Compound  Symmetry  System  Functional  Remark  Result
vanadium tantalum tungsten carbide VTaWC$_{3}$  P3m1, #156  -  r2SCAN  doubtful: it includes the strain energy of another functional's geometry  energy of formation -0.34 eV per atom
ordered Cd$_{0.5}$Zn$_{0.5}$SnO$_{2}$  P4mm, #99  -  rVV10  -  mean electron mass 0.43 electron masses
rhombohedral antimony  R$\bar{3}$m, #166  at p = 1.5 GPa  PBE  doubtful  density of states within about 0.2 eV of the Fermi level 0.110 states/eV per atom
HfRuN2  P-6m2  -  PBE  doubtful  mean Fermi velocity 2.693 10⁵ m/s
PbSiGe$_{2}$  R3m, #160  -  LDA  -  bulk modulus 61 GPa
L12 Pt$_{3}$Ni  -  (001) biaxial strain, ε = -0.5%  PBE  -  density 18.40 g/cm³; mean distance to the nearest neighbour 2.729 Å; shortest distance from Ni to its first shell of neighbours 2.729 Å; longest distance from Ni to its first shell of neighbours 2.744 Å; strain normal to the (001) plane 0.600 %
WTa2CN2  Amm2  +1.6% biaxial strain in the (100) plane  r2SCAN  -  calculated band gap 0.00 eV
ordered Cd$_{0.5}$Hg$_{0.5}$Se  P$\bar{4}$m2, #115  (001) biaxial strain, ε = +1%  r2SCAN  doubtful: differences from other cells or methods may come from unequal k-meshes, smearings or other settings  lowest optical phonon at the zone centre (negative if imaginary) 25.97 cm⁻¹
ordered Sc$_{0.5}$Ga$_{0.5}$N  R$\bar{3}$m, #166  lattice fixed to that of ScInN$_{2}$  MS2  -  calculated band gap 1.79 eV
zirconium molybdenum tin telluride Zr$_{2}$MoSnTe$_{8}$  P2/m, #10  -  PBE  -  energy of formation -0.44 eV per atom
ordered Sn$_{1.5}$Ge$_{1.5}$N$_{4}$  Pm, #6  -  HSE03  -  calculated smallest direct gap 1.862 eV
ZnTiBr6  R-3  -  PBEsol  doubtful  mean electron mass 1.35 electron masses